DFT results

1. an In dangling bond (backed by two As and one O) with added Cl near the interface of Al2O3 on In-terminated InAs(001), 0.5 Å into the InAs from interface 2, the lower cation-terminated (001) face of InAs against Al2O3: HISS (remark: one site in one model; shallow levels aren't counted; a lower structure may be missing; includes a wider rearrangement of the stack) lowest-energy charge state over the entire InAs bandgap 0.00 e